## hydrogen interstitial defect in amorphous In-Sn-Zn oxide of metal composition In:Sn:Zn = 1:1:1, charge state +1, H forms a hydroxyl on an O with one Sn (2.15 Å) and two In neighbours (2.22, 2.32 Å), nearest other O 1.56 Å from H
r²SCAN results
remark: a learned potential made the glass; this method's wavenumbers just missed their lab check
calculated harmonic O-H stretch frequency: 2707 cm^-1
length of the O–H bond: 1.016 Å
Bader charge of H: 0.62 e

## interstitial hydrogen in amorphous indium tungsten oxide (In:W = 14:1), q = +1, H attached to an O that binds In at 2.16 Å, 2.26 Å and 2.28 Å, with the second-nearest O 1.75 Å from H
r²SCAN results
remark: a learned potential made the glass; this method's wavenumbers just missed their lab check
calculated harmonic O-H stretch frequency: 3242 cm^-1
length of the O–H bond: 0.988 Å
Bader charge of H: 0.60 e